Calculated properties

Formula	Space group	Theory	Result
MgAl₂Se₂S₂	#166	HSE06 hybrid DFT	computed minimum vertical gap between the valence and conduction bands 3.24 eV
BiScO4	P2/c	r2SCAN meta-GGA	(∂Eg/∂T)_V at T ≈ 300 K (fixed cell, r²SCAN phonons) -0.742 meV/K
Ti6AlSn	P-6m2	r2SCAN+rVV10	elongation of the Wulff shape 1.04; flatness of the equilibrium crystal shape 1; weighted surface energy of the Wulff shape 2.149 J/m^2; 5 nm particle formation energy -0.023 eV per atom; sphericity of the equilibrium crystal shape 0.96
KAg₂In₃(1 0 0) surface	#63	r2SCAN meta-GGA	work function φ 2.8 eV
Sc2InC	P63/mmc	r2SCAN meta-GGA	elongation of the Wulff shape 1.2; flatness of the equilibrium crystal shape 1; fractional area of the dominant set of symmetry-equivalent faces on the Wulff polyhedron 40 %; weighted surface energy of the Wulff shape 1.297 J/m^2; 5 nm particle formation energy -0.483 eV per atom; sphericity of the equilibrium crystal shape 0.92
Cd2GeS4	I-42m	r2SCAN meta-GGA	computed bandgap energy 2.4 eV
PbIn7Ga24N32	P-43m	r2SCANh	magnetization M 0.0 μB per atom
SmMn₆Ge₆(202̄1) surface	#191	RPBE	surface energy γ 1.3 J/m^2